Simulation summary

PBEsol+D3 predicts that rock-salt MgSe (110) (film thickness 7.8 Å) has a surface energy of 1.01 J m-2.

DFT-r2SCAN gives orthorhombic Pb2 S3 Sn1 (001) in Immm, No. 71 (film thickness 12.4 Å) an ionisation energy of 3.94 eV.